Simulation summary

Task: estimate the r2SCAN with spin-orbit coupling result for half-Heusler ScAuSn (F-43m).
Answer: fraction of the CBM spin texture along a single axis (r2SCAN) 50 %, r²SCAN-calculated overall uniaxial share of spin polarisation at the conduction band edge 33 % and r2SCAN VBM valley splitting 0.000 meV